Simulation summary

H interstitial (H_i) near the interface, m-HfO2(001) on a-SiO2, site in a-SiO2 at 0.5 Å from interface no. 1, bound to 1 O in the +1 state and to 2 Hf in the -1 state by TASK (remark: one site in one model; a metastable level in HSE06; the H stays a proton, with its electrons on the stack's own atoms; the same calculation in HSE06 missed its lab check) -> transition level above valence band of monoclinic HfO2 (+1/0) 5.10 eV